{"formula": "bare Si(100), with buckled dimers (p(2×2))", "case": "one impact of a neutral 25 eV He atom, incident along the normal, on a line that passes 1.79 Å from Si at the top and 0.84 Å from Si 1.4 Å below the top, slab at 0 K, depths below the host's highest atom, negative above it", "xc": "r2SCAN molecular dynamics", "remark": "one trajectory, not a mean", "ΔE_pot(t = 0.4 fs) [eV]": 0.07, "ΔE_pot(t = 2.3 fs) [eV]": 0.27, "ΔE_pot(t = 4.1 fs) [eV]": 0.85, "ΔE_pot(t = 6.1 fs) [eV]": 2.07, "ΔE_pot(t = 8.1 fs) [eV]": 3.86, "ΔE_pot(t = 10.1 fs) [eV]": 7.06}